[GGA-PBE] AcRu2B2 (Fddd): net magnetization = 0.00 μ_B/atom
[r²SCAN] Rh-Ga compound RhGa₃ (No. 63): net magnetization = 0.00 μ_B/atom
[HSE] K4CO4 (C2/c): calculated band gap Eg = 4.31 eV
[HSE] C1 In2 O5 (No. 8): calculated smallest direct gap = 3.58 eV